Computed values

InAlN2 [Pna21, No. 33]
functional: DFT (r2SCAN)
calculated band gap: 2.04 eV
observed: Al0.5In0.5N (alloy, wurtzite, P63mc): optical gap = 2.56 eV (film, sputtered on sapphire, degenerate n-type 10^20-10^21 cm-3, Burstein-Moss shifted)

Cs2MgZn2Te4 [Ibam, No. 72]
functional: DFT (r2SCAN)
net spin moment: 0.00 μ_B/atom